DFT results

crystal & system & method & remark & ΔE$_{TS}$ relative to the clean surface (gas-phase reference for both) [eV] \\
\hline
reaction Rh(C2H4)2(Cp)* → Rh(cyclo[CCHCHCHCH])(C2H4)2* + H* on Rh(111) precovered with 3.8 NH per nm² & A = 1.57 nm² & RPBE//rev-vdW-DF2 & - & 0.47 \\
the reaction Ir(EtCp)(chd)* → Ir(EtCp)* + chd* on Ir(211) precovered with 1.6 (EtCp) per nm² & 1.82 nm² cell, chd: 1,3-cyclohexadiene & rev-vdW-DF2 & this method missed its lab check on clean surfaces' barriers; it binds differently on the clean surface; the clean surface's value is doubtful & 1.91 \\
MoF$_{6}$(a) → MoF$_{5}$(a) + F(a) on the Mo(110) surface with a preadsorbed fluorine density of 10.7 atoms/nm² & A = 1.12 nm² & rev-vdW-DF2 & this method missed its lab check on clean surfaces' barriers; the layer has a lower arrangement that the search missed; the layer rearranges into a higher form than its reference, and a lower one may exist; DFT didn't follow the whole path; the clean surface's value is doubtful & 0.54 \\
the reaction Si2H6* → SiH3SiH2* + H* on Si-terminated C54-TiSi2(111) precovered with 8.8 Br per nm² & 1.36 nm² cell & r2SCAN+rVV10//rev-vdW-DF2 & the same calculation in rev-vdW-DF2 missed its lab check on clean surfaces' barriers; the layer has a lower arrangement that the search missed; the surface itself rearranges; the search may have missed a lower arrangement of the layer; may include a further rebuilding of the surface; the layer is metastable; it binds differently on the clean surface & 1.90 \\